DFT results

| crystal | space group | case | functional | remark | result |
|---|---|---|---|---|---|
| bare hexagonal La2O3(0001) | - | surface O atom (bonded to 4 La; 1.3 Å below the adsorbate-free surface's top heavy atom; one of 2 alike) beside reacted Si2Cl6 (split into Cl4Si2 (on La and O) and 2 × Cl (on La)), coverage 0.83 per nm² | r²SCAN ΔSCF on r²SCAN+rVV10 geometries | its lab check passed, but had no case like this; other products may be lower; a little less sure, as it converged slowly | core-level O 1s binding energy (from the vacuum level of the adsorbate-free surface, calibrated to one measured line) 532.91 eV |
| β-carborundum | - | substitutional Al impurity at the Si site adjacent to a vacancy on the C sublattice, 3C polytype, charge 0, spin 1/2, about Cs symmetry, nucleus: Si with 4 C at 1.87 to 1.89 Å, 3.02 Å from the atom with the most spin, mean of 2 alike | r²SCAN on HSE06 geometries | - | net spin on the atom (in its Voronoi cell) 0.016 electrons |
| wurtzite-structure ZnO with 8.33% of its cation sites occupied by Ca | - | (0001)-oriented film at -2% biaxial strain, single Zn44Ca4O48 special quasirandom structure, lowest unconstrained polarization-switching path found for 48 formula units | r²SCAN+rVV10 | not checked against measurements | switching barrier 64.9 meV per formula unit |
| monoclinic-phase ZrO2(-111) after hydroxylation, with 2.3 nm⁻² terminal OH, 2.3 nm⁻² bridging OH and 2.3 nm⁻² H2O | - | etch step *Zr + *OH + HF(g) + H2O(g) → *Zr-F + H2O(g) + H2O(g) (HF turning OH into H2O, with H2O as the proton's relay), A_cell = 1.33 nm² | rev-vdW-DF2//r²SCAN+rVV10 | not checked against measurements; a better way to the gas may need less | desorption energy of both gaseous products 1.69 eV |
| MgO (magnesia) | Fm-3m | substitutional N impurity at the O site adjacent to a substitutional N impurity at the O site, charge +3, spin 1/2, about C2v symmetry, nucleus: N with 1 N at 1.19 Å and 4 Mg at 1.98 to 2.51 Å, part of the defect, 1.19 Å from the atom with the most spin | DD-PBE0 on HSE06 geometries | - | isotropic ¹⁴N hyperfine coupling a 9.10 MHz; axial ¹⁴N hyperfine coupling b (A∥ = a + 2b) 25.7 MHz; quadrupole coupling eQVzz/h of ¹⁴N 6.51 MHz; net spin on the atom (in its Voronoi cell) 0.387 electrons |
| Al diffusion along the (10-13)[1-210] symmetric tilt grain boundary in hcp Ru | - | - | r2SCAN meta-GGA | this method missed its lab check | energy of the substitutional Al above the most stable state of Al there 0.00 eV; energy of the pair of substitutional Al and a vacancy on Ru sites above the most stable state of Al there 1.86 eV |
| non-crystalline In–Ga–Zn oxide with [In]:[Ga]:[Zn] = 1:2:1 | - | O atom (bonded to 1 In, 1 Ga and 1 Zn; to 1 In, 2 Ga and 1 Zn without the defect; 3.39 Å from the defect) at interstitial H (charge -1; as H on metal; nearest metals Ga at 1.5 Å, Zn at 2.3 Å, Ga at 3.1 Å, Ga at 3.2 Å and Ga at 3.2 Å) | LAK on r²SCAN geometries | such values missed their lab check; a learned potential made the glass; usually not the lowest form at this charge | quadrupole coupling C_Q of ¹⁷O 4.55 MHz |
| sapphire (aluminium oxide) | - | substitutional C impurity at the O site adjacent to a substitutional F impurity at the O site, charge -3, C1 symmetry, local vibrational mode: the highest of 2 | r2SCAN meta-GGA | its lab check passed, but had no case like this | isotope shift of the harmonic wavenumber (¹³C in place of ¹²C at the defect's C) -31.3 cm-1 |
| amorphous indium-zinc oxide (5:1 In:Zn) | - | O atom (bonded to 4 In; 3.54 Å from the defect) at an O vacancy (charge 0; the missing O was bonded to 3 In; nearest metals In at 1.8 Å, In at 1.9 Å, In at 2.4 Å, Zn at 3.0 Å and In at 3.8 Å) | HSE06 on r²SCAN geometries | such values missed their lab check; a learned potential made the glass | quadrupole coupling C_Q of ¹⁷O 1.24 MHz |
| baddeleyite-type hafnium dioxide | - | Cu interstitial, direction-averaged, defect charge +1, carrier-phonon scattering not included | HSE06 (partly with r²SCAN force constants) + T-matrix and Boltzmann transport | the same calculation in r2SCAN missed its lab check on dopants that give free carriers; the defect's scattering is probably a little low; the host's anharmonic force constants fit less well than usual; rough, as an atom is too loosely held to be harmonic | lattice thermal conductivity at 300 K (1e17 defects/cm³) 13.1 W/(m K); lattice thermal conductivity at 300 K (1e18 defects/cm³) 13.0 W/(m K); lattice thermal conductivity at 300 K (1e19 defects/cm³) 12.8 W/(m K); lattice thermal conductivity at 300 K (1e20 defects/cm³) 11.2 W/(m K); lattice thermal conductivity at 300 K (1e21 defects/cm³) 6.61 W/(m K) |
| C (carbon) | Fd-3m | substitutional Mg dopant adjacent to a substitutional O dopant, charge +2, spin 1, about C3v symmetry, nucleus: Mg with 1 O at 1.77 Å and 11 C at 1.87 to 2.57 Å, part of the defect, 1.87 Å from the atom with the most spin | PBEsol on HSE06 geometries | the isotropic part lacks core polarization | isotropic ²⁵Mg hyperfine coupling a 5.87 MHz; axial ²⁵Mg hyperfine coupling b (A∥ = a + 2b) 3.04 MHz |
| amorphous In-Ga-Zn oxide (In:Ga:Zn = 1:3:6) | - | H atom (neighbours Zn at 1.63 Å (which has 3 O), Zn at 1.70 Å (3 O); nearest O at 2.79 and 2.89 Å) at an O vacancy holding one H (charge 0; as H on metal; the missing O was bonded to 4 Zn; nearest metals Zn at 1.8 Å, Zn at 2.2 Å, Zn at 2.8 Å, Zn at 2.9 Å and In at 3.4 Å) | r2SCAN meta-GGA | a learned potential made the glass; it may ionize in a larger cell; this form is never the stable one in HSE06 | net s spin on the atom (in its PAW sphere) 0.004 electrons |
| amorphous indium-gallium oxide (2:1 In:Ga) | - | In atom (bonded to 5 O; 3.25 Å from the defect) at an O vacancy holding one H (charge -1; as H on metal; the missing O was bonded to 1 In and 2 Ga; nearest metals In at 1.7 Å, Ga at 1.9 Å, Ga at 2.4 Å, In at 3.2 Å and Ga at 3.4 Å) | r2SCAN meta-GGA | not checked against measurements; a learned potential made the glass; it may ionize in a larger cell; metals trap two of the electrons, and in HSE06 such forms are almost never as stable as charge +1; without the cell's charged background, about 0.2 eV higher per unit of positive charge; with the core hole its sign may differ | initial-state In 1s binding-energy shift (relative to its element's mean in the defect-free film) -0.12 eV; initial-state In 1s binding-energy shift (relative to the same atom without the defect) -0.05 eV |
| HfC (hafnium monocarbide) | Fm-3m | Mg interstitial | PBEsol on r²SCAN geometries | not checked against measurements | solution energy (against bulk Mg) 7.93 eV |
| RuAl (ruthenium monoaluminide) | Pm-3m | cleavage fracture on a (110) plane decorated with Al_Ru substitutional defects, 1.99 Al per nm² or 1 per 4 primitive cells of the plane, neutral cell, cut between atomic planes 2.11 Å apart, with Ru and Al outermost on both sides, with Al on the relaxed surface after cleaving | r2SCAN meta-GGA | r2SCAN probably overstates the clean faces' magnetism | work function (of the face with Al) 4.7 eV |
| C on N's site with added H near the interface of Si3N4 on the polar faces of GaN | - | at a depth of 3.9 Å in GaN, measured from interface 1 between its Ga face (0001) and Si3N4 | HSE06 hybrid DFT | one site in one model; not checked against measurements | passivation reaction energy (negative if exothermic) exchanging atoms with H2 molecules (Fermi level at mid-gap of GaN) -0.38 eV |